Simulation summary

At the r²SCAN+SOC level, electrons in Rb2Li14Pb3O14 [Immm] shows a 900 K Seebeck coefficient when doped to 1e+18 carriers per cubic centimeter of -574 uV/K, a 900 K Seebeck coefficient when doped to 1e+19 carriers per cubic centimeter of -377 uV/K, a 900 K Seebeck coefficient when doped to 1e+20 carriers per cubic centimeter of -191 uV/K and a 900 K Seebeck coefficient when doped to 1e+21 carriers per cubic centimeter of -54 uV/K.
At the r²SCAN+SOC level, conduction-band electrons in trigonal ordered MoTe1.5Se0.5 [P3m1, trigonal] (remark: The undoped crystal's own electrons and holes change the coefficient by 10 μV/K or more up to 10¹⁸ per cm³ at 600 K and up to 10¹⁹ at 900 K, and the second set's often at heavier doping and lower temperature too. Those values hang on the gap, and on giving electrons and holes the same relaxation time. r2SCAN usually makes a gap too narrow. HSE06 gives these bands a gap of 0.94 eV) shows a 900 K Seebeck coefficient when doped to 1e+18 carriers per cubic centimeter of -166 uV/K, a 900 K Seebeck coefficient when doped to 1e+19 carriers per cubic centimeter of -384 uV/K, a 900 K Seebeck coefficient when doped to 1e+20 carriers per cubic centimeter of -324 uV/K and a 900 K Seebeck coefficient when doped to 1e+21 carriers per cubic centimeter of -143 uV/K.
According to HSE06+SOC, conduction-band electrons in monoclinic As2 Ba1 O6 [C2/c, monoclinic] has a 900 K Seebeck coefficient when doped to 1e+18 carriers per cubic centimeter of -549 uV/K, a 900 K Seebeck coefficient when doped to 1e+19 carriers per cubic centimeter of -352 uV/K and a 900 K Seebeck coefficient when doped to 1e+20 carriers per cubic centimeter of -168 uV/K.
At the r²SCAN+SOC level, conduction-band electrons in tetragonal Ca1 Cu1 F1 S1 [P4/nmm, tetragonal] shows a 900 K Seebeck coefficient when doped to 1e+18 carriers per cubic centimeter of -522 uV/K, a 900 K Seebeck coefficient when doped to 1e+19 carriers per cubic centimeter of -326 uV/K and a 900 K Seebeck coefficient when doped to 1e+20 carriers per cubic centimeter of -148 uV/K.
At the HSE06+SOC level, conduction-band electrons in monoclinic In1 La2 O6 Y1 [P21/c, monoclinic] shows a 900 K Seebeck coefficient when doped to 1e+18 carriers per cubic centimeter of -545 uV/K, a 900 K Seebeck coefficient when doped to 1e+19 carriers per cubic centimeter of -349 uV/K, a 900 K Seebeck coefficient when doped to 1e+20 carriers per cubic centimeter of -169 uV/K and a 900 K Seebeck coefficient when doped to 1e+21 carriers per cubic centimeter of -52 uV/K.
According to r²SCAN+SOC, free holes in hexagonal Ca1 In2 [P63/mmc, hexagonal] (remark: The undoped crystal's own electrons and holes change the coefficient by 10 μV/K or more up to 10²⁰ per cm³ at 300 K, up to 10²¹ at 600 K and up to 10²¹ at 900 K, and the second set's often at heavier doping and lower temperature too. Those values, of which some even have their sign reversed, hang on the overlap, and on giving electrons and holes the same relaxation time. r2SCAN can close a real gap. HSE06 gives these bands no gap) has a 900 K Seebeck coefficient when doped to 1e+18 carriers per cubic centimeter of -38 uV/K, a 900 K Seebeck coefficient when doped to 1e+19 carriers per cubic centimeter of -37 uV/K, a 900 K Seebeck coefficient when doped to 1e+20 carriers per cubic centimeter of -33 uV/K and a 900 K Seebeck coefficient when doped to 1e+21 carriers per cubic centimeter of 23 uV/K.
According to HSE06+SOC, free holes in trigonal Cu1 La1 Mg1 P2 [P3m1, trigonal] has a 900 K Seebeck coefficient when doped to 1e+18 carriers per cubic centimeter of 575 uV/K, a 900 K Seebeck coefficient when doped to 1e+19 carriers per cubic centimeter of 448 uV/K, a 900 K Seebeck coefficient when doped to 1e+20 carriers per cubic centimeter of 260 uV/K and a 900 K Seebeck coefficient when doped to 1e+21 carriers per cubic centimeter of 117 uV/K.
According to r²SCAN+SOC, electrons in Na5Zr2F13 [C2/m] (remark: The electrons are so heavy that they may hop rather than move in bands, which the calculation assumes) has a 900 K Seebeck coefficient when doped to 1e+18 carriers per cubic centimeter of -806 uV/K, a 900 K Seebeck coefficient when doped to 1e+19 carriers per cubic centimeter of -608 uV/K, a 900 K Seebeck coefficient when doped to 1e+20 carriers per cubic centimeter of -409 uV/K and a 900 K Seebeck coefficient when doped to 1e+21 carriers per cubic centimeter of -209 uV/K.
At the r²SCAN+SOC level, free holes in tetragonal Ba2 Hf2 O7 Sr1 [I4/mmm, tetragonal] shows a 900 K Seebeck coefficient when doped to 1e+18 carriers per cubic centimeter of 875 uV/K, a 900 K Seebeck coefficient when doped to 1e+19 carriers per cubic centimeter of 676 uV/K, a 900 K Seebeck coefficient when doped to 1e+20 carriers per cubic centimeter of 478 uV/K and a 900 K Seebeck coefficient when doped to 1e+21 carriers per cubic centimeter of 280 uV/K.
According to HSE06+SOC, conduction-band electrons in orthorhombic As1 Bi1 Sr3 [Pmmn, orthorhombic] has a 900 K Seebeck coefficient when doped to 1e+18 carriers per cubic centimeter of -577 uV/K, a 900 K Seebeck coefficient when doped to 1e+19 carriers per cubic centimeter of -436 uV/K, a 900 K Seebeck coefficient when doped to 1e+20 carriers per cubic centimeter of -263 uV/K and a 900 K Seebeck coefficient when doped to 1e+21 carriers per cubic centimeter of -132 uV/K.
At the HSE06+SOC level, holes in Ba3Pt2ZrO9 [P63/mmc] shows a 900 K Seebeck coefficient when doped to 1e+18 carriers per cubic centimeter of 801 uV/K, a 900 K Seebeck coefficient when doped to 1e+19 carriers per cubic centimeter of 603 uV/K, a 900 K Seebeck coefficient when doped to 1e+20 carriers per cubic centimeter of 404 uV/K and a 900 K Seebeck coefficient when doped to 1e+21 carriers per cubic centimeter of 206 uV/K.
At the r²SCAN+SOC level, conduction-band electrons in trigonal Ag1 Al1 Ca1 F6 [P-31c, trigonal] shows a 900 K Seebeck coefficient when doped to 1e+18 carriers per cubic centimeter of -574 uV/K, a 900 K Seebeck coefficient when doped to 1e+19 carriers per cubic centimeter of -377 uV/K and a 900 K Seebeck coefficient when doped to 1e+20 carriers per cubic centimeter of -191 uV/K.
According to HSE06+SOC, electrons in ZnBeSe2 [P-4m2] has a 900 K Seebeck coefficient when doped to 1e+18 carriers per cubic centimeter of -630 uV/K, a 900 K Seebeck coefficient when doped to 1e+19 carriers per cubic centimeter of -434 uV/K, a 900 K Seebeck coefficient when doped to 1e+20 carriers per cubic centimeter of -247 uV/K and a 900 K Seebeck coefficient when doped to 1e+21 carriers per cubic centimeter of -108 uV/K.
According to r²SCAN+SOC, free holes in low-temperature monoclinic barium bismuth oxide [P21/c, monoclinic] (remark: The undoped crystal's own electrons and holes change the coefficient by 10 μV/K or more up to 10¹⁸ per cm³ at 300 K, up to 10²⁰ at 600 K and up to 10²⁰ at 900 K, and the second set's often at heavier doping and lower temperature too. Those values, of which some even have their sign reversed, hang on the gap, and on giving electrons and holes the same relaxation time. r2SCAN usually makes a gap too narrow. HSE06 gives these bands a gap of 0.60 eV) has a 900 K Seebeck coefficient when doped to 1e+18 carriers per cubic centimeter of -51 uV/K, a 900 K Seebeck coefficient when doped to 1e+19 carriers per cubic centimeter of -16 uV/K, a 900 K Seebeck coefficient when doped to 1e+20 carriers per cubic centimeter of 214 uV/K and a 900 K Seebeck coefficient when doped to 1e+21 carriers per cubic centimeter of 135 uV/K.
According to HSE06+SOC, electrons in BaB4O7 [Pnma] has a 900 K Seebeck coefficient when doped to 1e+18 carriers per cubic centimeter of -740 uV/K, a 900 K Seebeck coefficient when doped to 1e+19 carriers per cubic centimeter of -542 uV/K, a 900 K Seebeck coefficient when doped to 1e+20 carriers per cubic centimeter of -344 uV/K and a 900 K Seebeck coefficient when doped to 1e+21 carriers per cubic centimeter of -153 uV/K.
At the r²SCAN+SOC level, free holes in orthorhombic B3 La1 Mg1 O7 [Cmme, orthorhombic] shows a 900 K Seebeck coefficient when doped to 1e+18 carriers per cubic centimeter of 893 uV/K, a 900 K Seebeck coefficient when doped to 1e+19 carriers per cubic centimeter of 695 uV/K, a 900 K Seebeck coefficient when doped to 1e+20 carriers per cubic centimeter of 497 uV/K and a 900 K Seebeck coefficient when doped to 1e+21 carriers per cubic centimeter of 300 uV/K.
At the r²SCAN+SOC level, conduction-band electrons in TlI-type tin(II) sulfide (remark: The undoped crystal's own electrons and holes change the coefficient by 10 μV/K or more up to 10¹⁸ per cm³ at 600 K and up to 10¹⁹ at 900 K, and the second set's often at heavier doping and lower temperature too. Those values, of which some even have their sign reversed, hang on the gap, and on giving electrons and holes the same relaxation time. r2SCAN usually makes a gap too narrow. HSE06 gives these bands a gap of 0.55 eV) shows a 900 K Seebeck coefficient when doped to 1e+18 carriers per cubic centimeter of 21 uV/K, a 900 K Seebeck coefficient when doped to 1e+19 carriers per cubic centimeter of -200 uV/K and a 900 K Seebeck coefficient when doped to 1e+20 carriers per cubic centimeter of -152 uV/K.
At the r²SCAN+SOC level, conduction-band electrons in β-BaCu2S2 (remark: The undoped crystal's own electrons and holes change the coefficient by 10 μV/K or more up to 10¹⁹ per cm³ at 900 K, and the second set's often at heavier doping and lower temperature too. Those values hang on the gap, and on giving electrons and holes the same relaxation time. r2SCAN usually makes a gap too narrow. HSE06 gives these bands a gap of 1.45 eV) shows a 900 K Seebeck coefficient when doped to 1e+18 carriers per cubic centimeter of -333 uV/K, a 900 K Seebeck coefficient when doped to 1e+19 carriers per cubic centimeter of -356 uV/K, a 900 K Seebeck coefficient when doped to 1e+20 carriers per cubic centimeter of -189 uV/K and a 900 K Seebeck coefficient when doped to 1e+21 carriers per cubic centimeter of -55 uV/K.
At the r²SCAN+SOC level, free holes in hexagonal As1 Be1 Na1 [P63/mmc, hexagonal] shows a 900 K Seebeck coefficient when doped to 1e+18 carriers per cubic centimeter of 654 uV/K, a 900 K Seebeck coefficient when doped to 1e+19 carriers per cubic centimeter of 457 uV/K, a 900 K Seebeck coefficient when doped to 1e+20 carriers per cubic centimeter of 269 uV/K and a 900 K Seebeck coefficient when doped to 1e+21 carriers per cubic centimeter of 120 uV/K.
At the r²SCAN+SOC level, free holes in wurtz-stannite Ag2ZnSiS4 shows a 900 K Seebeck coefficient when doped to 1e+18 carriers per cubic centimeter of 719 uV/K, a 900 K Seebeck coefficient when doped to 1e+19 carriers per cubic centimeter of 521 uV/K, a 900 K Seebeck coefficient when doped to 1e+20 carriers per cubic centimeter of 325 uV/K and a 900 K Seebeck coefficient when doped to 1e+21 carriers per cubic centimeter of 142 uV/K.
At the r²SCAN+SOC level, free holes in monoclinic Al1 La1 S4 Sr1 [P21/m, monoclinic] shows a 900 K Seebeck coefficient when doped to 1e+18 carriers per cubic centimeter of 676 uV/K, a 900 K Seebeck coefficient when doped to 1e+19 carriers per cubic centimeter of 478 uV/K, a 900 K Seebeck coefficient when doped to 1e+20 carriers per cubic centimeter of 281 uV/K and a 900 K Seebeck coefficient when doped to 1e+21 carriers per cubic centimeter of 97 uV/K.
According to HSE06+SOC, holes in Sr2AuAs [Fm-3m] has a 900 K Seebeck coefficient when doped to 1e+18 carriers per cubic centimeter of 112 uV/K, a 900 K Seebeck coefficient when doped to 1e+19 carriers per cubic centimeter of 409 uV/K, a 900 K Seebeck coefficient when doped to 1e+20 carriers per cubic centimeter of 254 uV/K and a 900 K Seebeck coefficient when doped to 1e+21 carriers per cubic centimeter of 119 uV/K.
At the r²SCAN+SOC level, conduction-band electrons in monoclinic Bi2 Se7 Sn4 [C2/m, monoclinic] (remark: The undoped crystal's own electrons and holes change the coefficient by 10 μV/K or more up to 10²⁰ per cm³ at 300 K, up to 10²⁰ at 600 K and up to 10²¹ at 900 K, and the second set's often at heavier doping and lower temperature too. Those values hang on the overlap, and on giving electrons and holes the same relaxation time. r2SCAN can close a real gap. HSE06 gives these bands no gap) shows a 900 K Seebeck coefficient when doped to 1e+18 carriers per cubic centimeter of -42 uV/K, a 900 K Seebeck coefficient when doped to 1e+19 carriers per cubic centimeter of -44 uV/K, a 900 K Seebeck coefficient when doped to 1e+20 carriers per cubic centimeter of -56 uV/K and a 900 K Seebeck coefficient when doped to 1e+21 carriers per cubic centimeter of -62 uV/K.
According to HSE06+SOC, conduction-band electrons in monoclinic Se2 Te1 [C2, monoclinic] has a 900 K Seebeck coefficient when doped to 1e+18 carriers per cubic centimeter of -561 uV/K, a 900 K Seebeck coefficient when doped to 1e+19 carriers per cubic centimeter of -384 uV/K, a 900 K Seebeck coefficient when doped to 1e+20 carriers per cubic centimeter of -226 uV/K and a 900 K Seebeck coefficient when doped to 1e+21 carriers per cubic centimeter of -132 uV/K.